According to ωB97X-D3(BJ), the gas-phase protolysis MoF6 + (CH3)2NNH2 → Mo(CH3N(CH3)NH)F5 + HF has a Mo-N distance (new bond in the first product) of 2.01 Å, a Mo-N Mayer bond order (new bond in the first product) of 1.58, a Hirshfeld charge on the Mo in the first product of 0.97 e, a H-F distance (new bond in the second product) of 0.93 Å and a H-F Mayer bond order (new bond in the second product) of 0.97.
According to PBE0-D3(BJ), gaseous Mo(NtBu)2Br2 has a Mo-N distance (centre to ligand) of 1.711 Å, a Mo-Br distance (centre to ligand) of 2.436 Å, an intrinsic atomic orbital charge on the central Mo of 1.20 e and a Bader charge on the central Mo of 2.09 e.
According to ωB97X-D3(BJ), the transition state of the gas-phase silylation Mo((CH3)3CN)2(N(CH3)2)2 + Si2H6 → Mo((CH3)3CN)2(N(CH3)2)(SiH3) + SiH3N(CH3)2 (singlet pathway) has a Mo-N distance (breaking bond) of 2.19 Å, a Mo-N Mayer bond order (breaking bond) of 0.41, a Si-Si distance (breaking bond) of 2.53 Å, a Si-Si Mayer bond order (breaking bond) of 0.62, a Mo-Si distance (forming bond) of 2.79 Å and a Mo-Si Mayer bond order (forming bond) of 0.51.
At the ωB97X-D3(BJ) level, gaseous Mo(NtBu)(OH) (name: (tert-butylimido)(hydroxo)molybdenum) shows a Mo-N distance of 1.727 Å, a Mo-O distance of 1.917 Å and a N-Mo-O angle of 156 degrees.